| crystal | theory | shortest bond from adsorbate P to surface Si [Å] | shortest bond from adsorbate P to surface Co [Å] |
|---|---|---|---|
| CoSi$_{2}$(110) slab, Co/Si-terminated, with adsorbed atomic P | rev-vdW-DF2 | 2.24 | 2.39 |